HSE06 + spin-orbit coupling run on WMoO6 (space group Amm2), holes finished: Seebeck coefficient (1e+18 cm⁻³ doping, 600 K) = 784 μV/K, Seebeck coefficient (1e+19 cm⁻³ doping, 600 K) = 585 μV/K, Seebeck coefficient (1e+20 cm⁻³ doping, 600 K) = 387 μV/K, Seebeck coefficient (1e+21 cm⁻³ doping, 600 K) = 190 μV/K
HSE06 + spin-orbit coupling run on HgCdTe2 (space group P-4m2), mobile holes (h⁺) finished: Seebeck coefficient (1e+18 cm⁻³ doping, 600 K) = 485 μV/K, Seebeck coefficient (1e+19 cm⁻³ doping, 600 K) = 341 μV/K, Seebeck coefficient (1e+20 cm⁻³ doping, 600 K) = 160 μV/K, Seebeck coefficient (1e+21 cm⁻³ doping, 600 K) = 54 μV/K
HSE06 + spin-orbit coupling run on Cu2InGaO4 (space group P-3m1), mobile holes (h⁺) finished: Seebeck coefficient (1e+18 cm⁻³ doping, 600 K) = 845 μV/K, Seebeck coefficient (1e+19 cm⁻³ doping, 600 K) = 646 μV/K, Seebeck coefficient (1e+20 cm⁻³ doping, 600 K) = 448 μV/K, Seebeck coefficient (1e+21 cm⁻³ doping, 600 K) = 249 μV/K
r²SCAN + spin-orbit coupling run on Sr5Nb4O15 (space group P-3m1), conduction electrons finished: Seebeck coefficient (1e+18 cm⁻³ doping, 600 K) = -725 μV/K, Seebeck coefficient (1e+19 cm⁻³ doping, 600 K) = -528 μV/K, Seebeck coefficient (1e+20 cm⁻³ doping, 600 K) = -337 μV/K, Seebeck coefficient (1e+21 cm⁻³ doping, 600 K) = -169 μV/K
r²SCAN + spin-orbit coupling run on Ba2AuSb (space group Fm-3m), conduction electrons (remark: The undoped crystal's own electrons and holes change the coefficient by 10 μV/K or more up to 10¹⁹ per cm³ at 900 K, and the second set's often at heavier doping and lower temperature too. Those values hang on the gap, and on giving electrons and holes the same relaxation time. r2SCAN usually makes a gap too narrow. HSE06 gives these bands a gap of 0.90 eV) finished: Seebeck coefficient (1e+18 cm⁻³ doping, 600 K) = -591 μV/K, Seebeck coefficient (1e+19 cm⁻³ doping, 600 K) = -395 μV/K, Seebeck coefficient (1e+20 cm⁻³ doping, 600 K) = -210 μV/K, Seebeck coefficient (1e+21 cm⁻³ doping, 600 K) = -77 μV/K
HSE06 + spin-orbit coupling run on Cs2LiY(BH4)6 (space group Fm-3), mobile holes (h⁺) finished: Seebeck coefficient (1e+18 cm⁻³ doping, 600 K) = 764 μV/K, Seebeck coefficient (1e+19 cm⁻³ doping, 600 K) = 566 μV/K, Seebeck coefficient (1e+20 cm⁻³ doping, 600 K) = 369 μV/K, Seebeck coefficient (1e+21 cm⁻³ doping, 600 K) = 181 μV/K
r²SCAN + spin-orbit coupling run on AgNbO3 (space group Pm-3m), mobile holes (h⁺) finished: Seebeck coefficient (1e+18 cm⁻³ doping, 600 K) = 850 μV/K, Seebeck coefficient (1e+19 cm⁻³ doping, 600 K) = 652 μV/K, Seebeck coefficient (1e+20 cm⁻³ doping, 600 K) = 455 μV/K, Seebeck coefficient (1e+21 cm⁻³ doping, 600 K) = 270 μV/K
r²SCAN + spin-orbit coupling run on double perovskite Ca2TiSiO6, mobile holes (h⁺) finished: Seebeck coefficient (1e+18 cm⁻³ doping, 600 K) = 790 μV/K, Seebeck coefficient (1e+19 cm⁻³ doping, 600 K) = 592 μV/K, Seebeck coefficient (1e+20 cm⁻³ doping, 600 K) = 394 μV/K, Seebeck coefficient (1e+21 cm⁻³ doping, 600 K) = 204 μV/K
HSE06 + spin-orbit coupling run on Cd2SeS (space group I-42d), mobile holes (h⁺) finished: Seebeck coefficient (1e+18 cm⁻³ doping, 600 K) = 634 μV/K, Seebeck coefficient (1e+19 cm⁻³ doping, 600 K) = 437 μV/K, Seebeck coefficient (1e+20 cm⁻³ doping, 600 K) = 249 μV/K, Seebeck coefficient (1e+21 cm⁻³ doping, 600 K) = 108 μV/K
r²SCAN + spin-orbit coupling run on Ga2TeS2 (space group I41md), conduction electrons finished: Seebeck coefficient (1e+18 cm⁻³ doping, 600 K) = -625 μV/K, Seebeck coefficient (1e+19 cm⁻³ doping, 600 K) = -427 μV/K, Seebeck coefficient (1e+20 cm⁻³ doping, 600 K) = -239 μV/K, Seebeck coefficient (1e+21 cm⁻³ doping, 600 K) = -85 μV/K
r²SCAN + spin-orbit coupling run on Zn4P6ON12 (space group I-43m), mobile holes (h⁺) finished: Seebeck coefficient (1e+18 cm⁻³ doping, 600 K) = 802 μV/K, Seebeck coefficient (1e+19 cm⁻³ doping, 600 K) = 603 μV/K, Seebeck coefficient (1e+20 cm⁻³ doping, 600 K) = 405 μV/K, Seebeck coefficient (1e+21 cm⁻³ doping, 600 K) = 207 μV/K
r²SCAN + spin-orbit coupling run on Hg3SeS2 (space group Cmc21), electrons (remark: The undoped crystal's own electrons and holes change the coefficient by 10 μV/K or more up to 10¹⁸ per cm³ at 300 K, up to 10¹⁹ at 600 K and up to 10¹⁹ at 900 K, and the second set's often at heavier doping and lower temperature too. Those values hang on the gap, and on giving electrons and holes the same relaxation time. r2SCAN can close a real gap. HSE06 gives these bands a gap of 0.23 eV) finished: Seebeck coefficient (1e+18 cm⁻³ doping, 600 K) = -63 μV/K, Seebeck coefficient (1e+19 cm⁻³ doping, 600 K) = -76 μV/K
HSE06 + spin-orbit coupling run on Cs2PtH6 (space group Fm-3m), mobile holes (h⁺) finished: Seebeck coefficient (1e+18 cm⁻³ doping, 600 K) = 785 μV/K, Seebeck coefficient (1e+19 cm⁻³ doping, 600 K) = 587 μV/K, Seebeck coefficient (1e+20 cm⁻³ doping, 600 K) = 389 μV/K, Seebeck coefficient (1e+21 cm⁻³ doping, 600 K) = 194 μV/K
HSE06 + spin-orbit coupling run on MgGe2Se3 (space group Immm), conduction electrons finished: Seebeck coefficient (1e+18 cm⁻³ doping, 600 K) = -591 μV/K, Seebeck coefficient (1e+19 cm⁻³ doping, 600 K) = -397 μV/K, Seebeck coefficient (1e+20 cm⁻³ doping, 600 K) = -223 μV/K, Seebeck coefficient (1e+21 cm⁻³ doping, 600 K) = -89 μV/K
HSE06 + spin-orbit coupling run on InGaS3 (space group Cmc21), mobile holes (h⁺) finished: Seebeck coefficient (1e+18 cm⁻³ doping, 600 K) = 736 μV/K, Seebeck coefficient (1e+19 cm⁻³ doping, 600 K) = 538 μV/K, Seebeck coefficient (1e+20 cm⁻³ doping, 600 K) = 341 μV/K, Seebeck coefficient (1e+21 cm⁻³ doping, 600 K) = 160 μV/K
HSE06 + spin-orbit coupling run on BaCaGeS4 (space group P21/m), conduction electrons finished: Seebeck coefficient (1e+18 cm⁻³ doping, 600 K) = -600 μV/K, Seebeck coefficient (1e+19 cm⁻³ doping, 600 K) = -404 μV/K, Seebeck coefficient (1e+20 cm⁻³ doping, 600 K) = -225 μV/K, Seebeck coefficient (1e+21 cm⁻³ doping, 600 K) = -100 μV/K
r²SCAN + spin-orbit coupling run on MgGaAlTe4 (space group I-4), mobile holes (h⁺) finished: Seebeck coefficient (1e+18 cm⁻³ doping, 600 K) = 631 μV/K, Seebeck coefficient (1e+19 cm⁻³ doping, 600 K) = 434 μV/K, Seebeck coefficient (1e+20 cm⁻³ doping, 600 K) = 244 μV/K, Seebeck coefficient (1e+21 cm⁻³ doping, 600 K) = 93 μV/K
r²SCAN + spin-orbit coupling run on Sc2VO4(AsO4) (space group I-4m2), holes finished: Seebeck coefficient (1e+18 cm⁻³ doping, 600 K) = 783 μV/K, Seebeck coefficient (1e+19 cm⁻³ doping, 600 K) = 585 μV/K, Seebeck coefficient (1e+20 cm⁻³ doping, 600 K) = 388 μV/K, Seebeck coefficient (1e+21 cm⁻³ doping, 600 K) = 205 μV/K
r²SCAN + spin-orbit coupling run on Cd3ZnS4 (space group P-43m), holes finished: Seebeck coefficient (1e+18 cm⁻³ doping, 600 K) = 707 μV/K, Seebeck coefficient (1e+19 cm⁻³ doping, 600 K) = 509 μV/K, Seebeck coefficient (1e+20 cm⁻³ doping, 600 K) = 313 μV/K, Seebeck coefficient (1e+21 cm⁻³ doping, 600 K) = 135 μV/K
HSE06 + spin-orbit coupling run on Y2TiSnO7 (space group Imma), conduction electrons finished: Seebeck coefficient (1e+18 cm⁻³ doping, 600 K) = -678 μV/K, Seebeck coefficient (1e+19 cm⁻³ doping, 600 K) = -480 μV/K, Seebeck coefficient (1e+20 cm⁻³ doping, 600 K) = -288 μV/K, Seebeck coefficient (1e+21 cm⁻³ doping, 600 K) = -133 μV/K
r²SCAN + spin-orbit coupling run on thortveitite-type Ca2As2O7 (space group C2/m), electrons finished: Seebeck coefficient (1e+18 cm⁻³ doping, 600 K) = -503 μV/K, Seebeck coefficient (1e+19 cm⁻³ doping, 600 K) = -307 μV/K, Seebeck coefficient (1e+20 cm⁻³ doping, 600 K) = -132 μV/K
HSE06 + spin-orbit coupling run on Y3NTe3 (space group P21/c), mobile holes (h⁺) finished: Seebeck coefficient (1e+18 cm⁻³ doping, 600 K) = 477 μV/K, Seebeck coefficient (1e+19 cm⁻³ doping, 600 K) = 284 μV/K, Seebeck coefficient (1e+20 cm⁻³ doping, 600 K) = 122 μV/K, Seebeck coefficient (1e+21 cm⁻³ doping, 600 K) = 45 μV/K
HSE06 + spin-orbit coupling run on Bi12TiO20 (space group I23), mobile holes (h⁺) finished: Seebeck coefficient (1e+18 cm⁻³ doping, 600 K) = 710 μV/K, Seebeck coefficient (1e+19 cm⁻³ doping, 600 K) = 512 μV/K, Seebeck coefficient (1e+20 cm⁻³ doping, 600 K) = 316 μV/K, Seebeck coefficient (1e+21 cm⁻³ doping, 600 K) = 143 μV/K
r²SCAN + spin-orbit coupling run on GaSe2 (space group P1), conduction electrons (remark: The undoped crystal's own electrons and holes change the coefficient by 10 μV/K or more up to 10¹⁸ per cm³ at 900 K, and the second set's often at heavier doping and lower temperature too. Those values hang on the gap, and on giving electrons and holes the same relaxation time. r2SCAN usually makes a gap too narrow. HSE06 gives these bands a gap of 1.57 eV) finished: Seebeck coefficient (1e+18 cm⁻³ doping, 600 K) = -611 μV/K, Seebeck coefficient (1e+19 cm⁻³ doping, 600 K) = -414 μV/K, Seebeck coefficient (1e+20 cm⁻³ doping, 600 K) = -227 μV/K, Seebeck coefficient (1e+21 cm⁻³ doping, 600 K) = -91 μV/K
r²SCAN + spin-orbit coupling run on pectolite (NaCa2Si3O8(OH)), mobile holes (h⁺) (remark: The holes are so heavy that they may hop rather than move in bands, which the calculation assumes) finished: Seebeck coefficient (1e+18 cm⁻³ doping, 600 K) = 834 μV/K, Seebeck coefficient (1e+19 cm⁻³ doping, 600 K) = 636 μV/K, Seebeck coefficient (1e+20 cm⁻³ doping, 600 K) = 438 μV/K, Seebeck coefficient (1e+21 cm⁻³ doping, 600 K) = 239 μV/K
r²SCAN + spin-orbit coupling run on P2O5 (space group Fdd2), conduction electrons finished: Seebeck coefficient (1e+18 cm⁻³ doping, 600 K) = -506 μV/K, Seebeck coefficient (1e+19 cm⁻³ doping, 600 K) = -310 μV/K, Seebeck coefficient (1e+20 cm⁻³ doping, 600 K) = -134 μV/K
r²SCAN + spin-orbit coupling run on CaP2 (space group P21/c), conduction electrons (remark: The undoped crystal's own electrons and holes change the coefficient by 10 μV/K or more up to 10¹⁸ per cm³ at 900 K, and the second set's often at heavier doping and lower temperature too. Those values hang on the gap, and on giving electrons and holes the same relaxation time. r2SCAN usually makes a gap too narrow. HSE06 gives these bands a gap of 1.52 eV) finished: Seebeck coefficient (1e+18 cm⁻³ doping, 600 K) = -662 μV/K, Seebeck coefficient (1e+19 cm⁻³ doping, 600 K) = -465 μV/K, Seebeck coefficient (1e+20 cm⁻³ doping, 600 K) = -273 μV/K, Seebeck coefficient (1e+21 cm⁻³ doping, 600 K) = -114 μV/K
r²SCAN + spin-orbit coupling run on HfPtGe (space group Pnma), conduction electrons (remark: The undoped crystal's own electrons and holes change the coefficient by 10 μV/K or more up to 10²⁰ per cm³ at 300 K, up to 10²⁰ at 600 K and up to 10²¹ at 900 K, and the second set's often at heavier doping and lower temperature too. Those values hang on the overlap, and on giving electrons and holes the same relaxation time. HSE06 gives these bands no gap) finished: Seebeck coefficient (1e+18 cm⁻³ doping, 600 K) = -18 μV/K, Seebeck coefficient (1e+19 cm⁻³ doping, 600 K) = -20 μV/K, Seebeck coefficient (1e+20 cm⁻³ doping, 600 K) = -42 μV/K, Seebeck coefficient (1e+21 cm⁻³ doping, 600 K) = -54 μV/K
r²SCAN + spin-orbit coupling run on RbAlO2 (space group Fd-3m), holes finished: Seebeck coefficient (1e+18 cm⁻³ doping, 600 K) = 814 μV/K, Seebeck coefficient (1e+19 cm⁻³ doping, 600 K) = 616 μV/K, Seebeck coefficient (1e+20 cm⁻³ doping, 600 K) = 417 μV/K, Seebeck coefficient (1e+21 cm⁻³ doping, 600 K) = 218 μV/K
HSE06 + spin-orbit coupling run on CaPdP2O7 (space group Imma), electrons finished: Seebeck coefficient (1e+18 cm⁻³ doping, 600 K) = -742 μV/K, Seebeck coefficient (1e+19 cm⁻³ doping, 600 K) = -543 μV/K, Seebeck coefficient (1e+20 cm⁻³ doping, 600 K) = -345 μV/K, Seebeck coefficient (1e+21 cm⁻³ doping, 600 K) = -145 μV/K
HSE06 + spin-orbit coupling run on K2AlF5 (space group P4/mmm), holes (remark: The holes are so heavy that they may hop rather than move in bands, which the calculation assumes) finished: Seebeck coefficient (1e+18 cm⁻³ doping, 600 K) = 816 μV/K, Seebeck coefficient (1e+19 cm⁻³ doping, 600 K) = 618 μV/K, Seebeck coefficient (1e+20 cm⁻³ doping, 600 K) = 419 μV/K, Seebeck coefficient (1e+21 cm⁻³ doping, 600 K) = 220 μV/K
r²SCAN + spin-orbit coupling run on Sr6YSc(BO3)6 (space group R-3), electrons (remark: The electrons are so heavy that they may hop rather than move in bands, which the calculation assumes) finished: Seebeck coefficient (1e+18 cm⁻³ doping, 600 K) = -777 μV/K, Seebeck coefficient (1e+19 cm⁻³ doping, 600 K) = -578 μV/K, Seebeck coefficient (1e+20 cm⁻³ doping, 600 K) = -380 μV/K, Seebeck coefficient (1e+21 cm⁻³ doping, 600 K) = -182 μV/K